Calculated properties

| compound | system | method | remark | stiffness coefficient C11 [GPa] | stiffness coefficient C12 [GPa] | stiffness coefficient C13 [GPa] | stiffness coefficient C33 [GPa] | stiffness coefficient C44 [GPa] |
|---|---|---|---|---|---|---|---|---|
| wurtzite AlN doped with 33.3% Ga on the cation sites | stress-free, one quasi-random Al32Ga16N48 cell, single domain | r2SCAN+rVV10 | not checked against measurements | 392 | 139 | 103 | 400 | 112 |